Calculations on the Cl<sub>Te</sub> defect in skippenite (Bi<sub>2</sub>Se<sub>2</sub>Te) (1 in 7) with PET-OMAD-S (machine-learned potential) (remark: doubtful: it includes the strain energy of another functional's geometry) yield a substitutional energy of -0.9 eV.

Calculations on the Au<sub>Zn</sub> defect (11-fold site) in LaPt<sub>4</sub>Zn<sub>6</sub> (P-6m2, hexagonal) (1 in 18) with PBEsol yield a substitutional energy of 0.6 eV.

Calculations on the Sb<sub>Al</sub> defect in fluorite-type PtAl<sub>2</sub> (1 in 16) with MACE-MPA-0 (machine-learned potential) yield a substitutional energy of 1.1 eV.

Calculations on Ta substituting for Zr (14-fold site) in Zr3AlN (Cmcm) (1 in 18) with PBEsol yield a substitutional energy of 0.8 eV.

With PBEsol, we obtain for the In<sub>Si</sub> defect (site 2 of 3) in La<sub>2</sub>TiIr<sub>3</sub>Si<sub>4</sub> (C222, orthorhombic) (1 in 12) a substitutional energy of 1.8 eV.

Calculations on Ir substituting for Ni (site 2 of 7) in PdNi7Ge4 (Pm) (1 in 14) with PET-OMat-S (machine-learned potential) yield a substitutional energy of 0.3 eV.

With PBEsol, we obtain for the In<sub>Ag</sub> defect in Ru<sub>2</sub>NiAg (Cmmm, orthorhombic) (1 in 9) a substitutional energy of -0.6 eV.

Calculations on the Al<sub>Ga</sub> defect in Rh<sub>7</sub>Ga (Fm-3m, cubic) (1 in 4) with HSE06 yield a substitutional energy of -0.8 eV.

Calculations on the Bi<sub>Cd</sub> defect in CdB<sub>2</sub>GeO<sub>6</sub> (R-3, rhombohedral) (1 in 4) with PBEsol yield a substitutional energy of 2.3 eV.

With MS-B86bl, we obtain for the Zr<sub>Sc</sub> defect (site 2 of 3) in Sc<sub>3</sub>HfC<sub>2</sub>Sb<sub>2</sub> (P3m1, trigonal) (1 in 12) (remark: doubtful: it includes the strain energy of another functional's geometry) a substitutional energy of -0.2 eV.

Calculations on the Sb<sub>P</sub> defect in ScZr<sub>2</sub>P (Cmcm, orthorhombic) (1 in 6) with r2SCAN yield a substitutional energy of 1.7 eV.

Calculations on the Bi<sub>Sn</sub> defect in TiSn<sub>2</sub>PtS<sub>8</sub> (P-3m1, trigonal) (1 in 6) with r2SCAN+D3(BJ) yield a substitutional energy of 1.7 eV.

Calculations on the Cr<sub>Nb</sub> defect (4-fold site) in Nb<sub>5</sub>Si<sub>3</sub> (Fmmm, orthorhombic) (1 in 20) with r2SCAN+rVV10 yield a substitutional energy of 0.8 eV.

Calculations on the In<sub>Al</sub> defect (site 3 of 3) in Ba<sub>2</sub>Ag<sub>3</sub>Al<sub>4</sub>Sn (C222, orthorhombic) (1 in 12) with PBEsol yield a substitutional energy of -0.2 eV.

Calculations on the Se<sub>In</sub> defect in roquesite (CuInS<sub>2</sub>) (1 in 8) with PBEsol yield a substitutional energy of 2.9 eV.

Calculations on Ti substituting for Bi in Zn2BiVO6 (P-1) (1 in 4) with r2SCAN+rVV10 yield a substitutional energy of -3.4 eV.

Calculations on As substituting for S (site 2 of 3) in Ba2Sn3S8 (C2/m) (1 in 16) with MACE-MPA-0 (machine-learned potential) yield a substitutional energy of 1.7 eV.

Calculations on the Ir<sub>In</sub> defect in CrVO4-type InVO<sub>4</sub> (1 in 6) with HSE06 yield a substitutional energy of 2.8 eV.

With r2SCAN, we obtain for the In<sub>Ge</sub> defect in Ti<sub>2</sub>TaGe (P4/mmm, tetragonal) (1 in 8) a substitutional energy of 1.2 eV.

Calculations on the Ta<sub>Ti</sub> defect in Ti<sub>4</sub>Ir<sub>7</sub>Si<sub>6</sub> (Im-3m, cubic) (1 in 8) with r2SCAN yield a substitutional energy of 1.5 eV.

With r2SCAN, we obtain for the Zr<sub>Ta</sub> defect in rhombohedral Ba<sub>2</sub>BiTaO<sub>6</sub> (1 in 4) a substitutional energy of 0.6 eV.

With vdW-DF, we obtain for the Al<sub>Ga</sub> defect (site 2 of 5) in Ga<sub>5</sub>As<sub>4</sub>Sb (Cm, monoclinic) (1 in 15) (remark: doubtful: it includes the strain energy of another functional's geometry) a substitutional energy of -0.5 eV.

With r2SCAN+D3(BJ)-ATM, we obtain for the As<sub>Bi</sub> defect in Y<sub>4</sub>Sb<sub>3</sub>Bi (Pm-3m, cubic) (1 in 4) a substitutional energy of -1.3 eV.

Calculations on Cd substituting for In in Sc3In2Al (P4/mmm) (1 in 8) with r2SCAN yield a substitutional energy of 0.4 eV.